Simulation summary

formula & symmetry & system & theory & remark & result \\
\hline
reaction Al(N(CH3)2)3* → Al(N(CH3)2)2* + N(CH3)2* on Al/Sc-terminated Al3Sc(111) precovered with 10.3 Sc per nm² & - & A = 2.03 nm² & RPBE//rev-vdW-DF2 & the surface itself rearranges & transition-state energy relative to the adsorbed reactant 0.07 eV; transition-state energy referenced to the vapour-phase reactant -2.39 eV; change in apparent activation energy relative to the clean surface, both measured from the gas phase -2.63 eV \\
Cl-covered Au(100) at a coverage of 11.9 Cl atoms/nm², starting from the clean surface & - & cell area 1.34 nm² & rev-vdW-DF2//r2SCAN+rVV10 & a rebuilt layer, which a real surface needn't reach; r2SCAN+rVV10 missed its lab check on level shifts & work function Φ 6.84 eV; change in work function from the unmodified surface 1.53 eV \\
α-quartz SiO2 & P3221 & P on Si's site next to P on Si's site, net spin 1 μB at charge +1 and 0 μB at charge 0 & DD-r2SCAN & one charge is never the lowest (negative U); such values missed their lab check & photon energy of vertical emission on electron capture at charge +1, if radiative 2.39 eV; vertical defect-to-conduction-band transition energy, initial charge 0 7.34 eV; vertical transition energy for radiative hole capture, initial charge state 0 3.24 eV; vertical photoionization energy for hole emission from charge state +1 8.19 eV \\
amorphous phase of In-Ga-Zn-O with 1:3:2 cation stoichiometry & - & O atom (bonded to 2 Ga and 1 Zn; 2.63 Å from the defect) at interstitial H (charge -1; as H on metal; nearest metals Zn at 1.8 Å, In at 2.0 Å, Zn at 2.6 Å, Ga at 2.8 Å and Ga at 2.9 Å) & r²SCAN & such values missed their lab check; a learned potential made the glass; usually not the lowest form at this charge & ¹⁷O quadrupole coupling C_Q (eQV_zz/h) 5.12 MHz; quadrupole asymmetry parameter η 0.23 \\